Ba2TbAg5S6 in C2/m was studied in r²SCAN, where its hole mass (along b) equals 0.60 m_e, its hole mass (at 23° from [10−1]) equals 1.4 m_e and its hole mass (at 11° from [101]) equals 2.5 m_e. the rubidium iron selenide RbFe<sub>2</sub>Se<sub>3</sub> in Cmcm was studied in r²SCAN+rVV10, where its hole mass (along c) equals 0.95 m_e, its hole mass (along a) equals 1.7 m_e and its hole mass (along b) equals 2.5 m_e. Within r²SCAN+U, the protactinium niobium molybdenum oxide PaNbMoO<sub>6</sub> in P-31c is found to have a hole mass (in the ab plane) of 2.3 m_e and a hole mass (along c) of 2.1 m_e. NbOI<sub>2</sub>Cl in C2 was studied in r²SCAN+rVV10, where its hole mass (along b) equals 1.1 m_e, its hole mass (at 13° from the normal to the ab plane) equals 5.3 m_e and its hole mass (at 13° from a) equals 17 m_e. Within r²SCAN+rVV10, C42H24N4 in P-1 is found to have a hole mass (along a) of 0.64 m_e and a hole mass (at 6° from c) of 26 m_e. SrSO4 in P6422 was studied in r²SCAN, where its hole mass (in the ab plane) equals 7.8 m_e and its hole mass (along c) equals 5.2 m_e. Within r²SCAN+rVV10, the cesium magnesium scandium sulfide CsMgScS<sub>3</sub> in Cmcm is found to have a hole mass (along c) of 1.5 m_e, a hole mass (along a) of 1.7 m_e and a hole mass (along b) of 2.7 m_e. Sr<sub>2</sub>EuSbBr<sub>3</sub> in P4/mmm was studied in r²SCAN+rVV10, where its hole mass (in the ab plane) equals 19 m_e and its hole mass (along c) equals 17 m_e. the potassium terbium yttrium sulfide K<sub>4</sub>Tb<sub>3</sub>YS<sub>8</sub> in R-3m was studied in r²SCAN+rVV10, where its hole mass (in the ab plane) equals 0.62 m_e and its hole mass (along c) equals 3.6 m_e. Within r²SCAN+rVV10, the francium neptunium oxide Fr<sub>2</sub>NpO<sub>3</sub> in Cmc2<sub>1</sub> is found to have a hole mass (along c) of 2.1 m_e. Sr<sub>2</sub>CuO<sub>2</sub>(CO<sub>3</sub>) in I4/m was studied in r²SCAN, where its hole mass (in the ab plane) equals 0.37 m_e. FeSeS in P2<sub>1</sub>/c was studied in r²SCAN, where its hole mass (along [10−1]) equals 0.72 m_e, its hole mass (along b) equals 1.8 m_e and its hole mass (along [101]) equals 2.3 m_e. Within r²SCAN, the barium zirconium oxide BaZrO<sub>3</sub> in R-3 is found to have a hole mass (in the ab plane) of 4.2 m_e and a hole mass (along c) of 6.6 m_e. K2BaOsO5 in Immm was studied in r²SCAN, where its hole mass (along a) equals 7.8 m_e, its hole mass (along b) equals 8.4 m_e and its hole mass (along c) equals 40 m_e. Within r²SCAN+U+rVV10, ScVO<sub>2</sub>Cl<sub>2</sub> in Pmm2 is found to have a hole mass (along a) of 2.5 m_e and a hole mass (along b) of 7.9 m_e. Within r²SCAN+rVV10, C<sub>16</sub>H<sub>38</sub>Br<sub>2</sub>N<sub>2</sub>O<sub>2</sub> in P-1 is found to have a hole mass (at 13° from [011]) of 4.7 m_e and a hole mass (at 17° from [01−1]) of 10 m_e.